First-principles data

r²SCAN+SOC predicts that orthorhombic NbRh5 (Cmmm) (biaxial ε∥ = +1.2%, (001) plane) has a computed bandgap energy of 0.00 eV.
HISS+SOC gives rhombohedral Al2Ga3In3P8 (R3m) a computed direct gap Eg,dir of 2.090 eV.
r²SCAN-L predicts that hexagonal CMgZr2 (P63/mmc) has an average volume per atom of 18.9 A^3/atom.
LDA predicts that trigonal S3Se3Sn4Zn2 (P3m1) has an average volume per atom of 27.8 A^3/atom.
r²SCAN+SOC predicts that monoclinic Al4Po2Se3 (C2/m) has a density of states within about 0.2 eV of the Fermi energy of 0.280 states/eV per atom.
HSE06 gives NbTa2Ru3 (Cmmm) a shear sound speed (polycrystalline) of 2.774 km s⁻¹ and a Debye temperature ΘD from the average sound velocity of 368.2 K.
r2SCAN predicts that orthorhombic CSi (Imm2) (biaxial ε∥ = -1.6%, (100) plane) has a first-shell Si bond distance (max.) of 1.915 Å and a (100) out-of-plane strain of 0.441 %.
r2SCAN predicts that hexagonal GeNaP (P63mc) has a CBM effective mass of 0.28 mₑ.
HSE06 gives hexagonal CN2Sn (P63/mmc) (remark: doubtful) a computed direct gap Eg,dir of 2.215 eV.
BLYP predicts that rhombohedral IrKSe2 (R3m) has a heat of formation of -0.65 eV atom⁻¹.
PBEsol predicts that cubic Hf2RhZn (Fm-3m) has a lowest Γ-point phonon frequency excluding acoustic modes (imaginary reported as negative) of 83.71 1/cm.
PBEsol gives orthorhombic MoP4Ta2Ti (Pmm2) (remark: doubtful) an intrinsic resistivity at 300 K of 33.9 micro-ohm cm.
Stillinger-Weber (force field) predicts that Hg4Se3Te (R3m) (remark: without LO-TO splitting) has a highest-frequency Γ mode without LO–TO splitting of 212 1/cm.
PBEsol predicts that tetragonal AlHfNi6 (P4/mmm) has a density of states within about 0.2 eV of the Fermi energy of 0.744 states/eV per atom, a VRH shear modulus G of 93.35 GPa, a polycrystalline Young's modulus (Hill) of 242.8 GPa, an elastic constant C11 of 284.2 GPa, an elastic constant C12 of 157.1 GPa and an elastic constant C13 of 168.4 GPa.
HSE06 gives trigonal Co4Cu3Ge2 (P-3m1) a density of states within about 0.2 eV of the Fermi energy of 0.273 states/eV per atom, a spin polarisation of the electronic states near the Fermi level of -23.97 % and a maximum atom-resolved spin moment of 1.976 Bohr magnetons.
HSEsol predicts that tetragonal Cu5NiPt2 (I4/mmm) ((100) plane strained biaxially by +2%, remaining dimensions unchanged) has an energy relative to the unstrained structure of 12.44 meV per atom and an average in-plane normal stress (+ tensile, − compressive) of 7.737 GPa.
HSE06 predicts that TiNbMoAl (P4mm) has a heat of formation of -0.34 eV atom⁻¹.
r2SCAN predicts that trigonal CCrV (P3m1) has a density of states within about 0.2 eV of the Fermi energy of 0.548 states/eV per atom and a mean carrier speed at the Fermi energy of 3.657 10⁵ m/s.
PET-OMat-S (machine-learned potential) predicts that hexagonal Gd2O3 (P-3m1) has a lowest Γ-point phonon frequency excluding acoustic modes (imaginary reported as negative) of 97.54 1/cm.
PBEsol predicts that hexagonal AlCu2Hf (P63/mmc) has a B0 of 147 GPa.
HSE06 gives tetragonal CuPt2W (P4/mmm) ((100) plane strained biaxially by +1.5%, remaining dimensions unchanged) a density of states within about 0.2 eV of the Fermi energy of 0.297 states/eV per atom, a mean carrier speed at the Fermi energy of 7.622 10⁵ m/s, an energy relative to the unstrained structure of 10.77 meV per atom and an average in-plane normal stress (+ tensile, − compressive) of 7.673 GPa.
PET-OMat-S (machine-learned potential) predicts that orthorhombic GaNi4Y (Cmmm) has an average volume per atom of 14.1 A^3/atom.
r2SCAN gives tetragonal Pd3Pt4Si (I4/mmm) a lowest Γ-point phonon frequency excluding acoustic modes (imaginary reported as negative) of 70.07 1/cm.
HSE06 gives TiSiO4 (Cmmm) (at 20 GPa) a computed bandgap energy of 2.72 eV.
r2SCAN predicts that α-cristobalite GeO2 (P41212) has a lattice parameter a of 4.983 Å, a unit-cell edge length c of 7.114 Å, a crystal density of 3.935 g/cm^3, a mean NN distance of 1.744 Å, a shortest Ge–X distance (X in the first shell) of 1.744 Å and a first-shell Ge bond distance (max.) of 1.746 Å. In the lab, it shows a = 4.99, c = 7.06 Å (α-cristobalite type). In the lab, GeO2 (α, tetragonal, P42/mnm) shows a density of 6.239 g/cm³ (293 K).
PBEsol gives KRhS2 (P-3m1) (remark: without LO-TO splitting) a highest-frequency Γ mode without LO–TO splitting of 326 1/cm.
DD-r²SCANH gives NaBTiO4 (I-4) a computed bandgap energy of 7.49 eV.
PBE0 predicts that CrVO4-type InO4P has a computed bandgap energy of 5.22 eV. Experiment gives InO4P (Cmcm) a band gap of 3.8 eV.
HSE06+D3(BJ) predicts that TaSn3S4Se4 (P3m1) has a heat of formation of -0.61 eV atom⁻¹.
PET-OMAD-S (machine-learned potential) predicts that cubic In4MgO8Zn (F-43m) (uniaxially strained by -2.25% along [111]) has an energy relative to the unstrained structure of 3.653 meV per atom and a σ (uniaxial, tension positive) of -4.056 GPa.
PBEsol+D3 gives rhombohedral AsInSeZn (R3m) ((0001) plane strained biaxially by +1%, remaining dimensions unchanged) a computed bandgap energy of 0.26 eV.
PBEsol gives rhombohedral CoF6Mn (R-3) (remark: not the ground state) a magnetization M of 0.75 μB/atom.